Computed values

PET-OMat-S (machine-learned potential) gives Ba2CoIr3As4 (space group C222) a GH of 35.64 GPa, a VRH-averaged elastic modulus E of 92.33 GPa, a maximum phonon frequency at Γ (simulation cell) of 244.1 1/cm, an E_mix (ref. BaIr2As2 and BaCo2As2, both I4/mmm) of 5.415 meV per atom, a Poisson's ratio from the Hill-averaged bulk and shear moduli of 0.295 and a polycrystalline P-wave velocity of 3.620 km s⁻¹. MACE-MPA-0 (machine-learned potential) predicts that Zr3NbSi4 (space group Pm) has a GH of 102.8 GPa, a VRH-averaged elastic modulus E of 253.8 GPa, a Poisson's ratio from the Hill-averaged bulk and shear moduli of 0.234, a polycrystalline P-wave velocity of 7.126 km s⁻¹, a transverse elastic wave velocity in the polycrystal of 4.200 km s⁻¹ and a Debye characteristic temperature from elastic data of 538.4 K.